Calculated properties

r2SCAN meta-GGA gives O_i at the Sb-terminated core of the 30° Shockley partial in gallium antimonide (GaSb) (F4̄3m) (Burgers vector 1/6⟨112⟩, line along ⟨110⟩, glide plane (111), core structure: glide set, with its core atoms paired along the line, one defect per 17.3 Å of line) (remark: not checked against measurements) a core-site defect level (0/-2) above bulk E_v of 0.31 eV.